* ZrSn$_{3}$S$_{8}$ [R$\bar{3}$m]: PBE0 calculated maximum bandgap in the neighbourhood of the Fermi energy 2.321 eV, calculated gap between the highest occupied and lowest unoccupied levels 2.321 eV
* CdB$_{4}$Sn [Pmmm], Sn-site As ($\mathrm{As_{Sn}}$), 12.5% As substitution: r2SCAN electronic density of states near the Fermi level (within about 0.4 eV) 0.257 states/eV per atom
* TiAl [P$\bar{6}$m2], neutral vacancy on the Ti sublattice ($\mathrm{V_{Ti}}$), 36-atom host supercell, Al-rich regime: revTPSS (remark: doubtful: it includes the strain energy of another functional's geometry) E$_{f}$ 2.07 eV
* TiO2 [Pnma], neutral O vacancy (2-fold site), 24-atom cell, O-rich: SevenNet-0 (machine-learned potential) E$_{f}$ 5.66 eV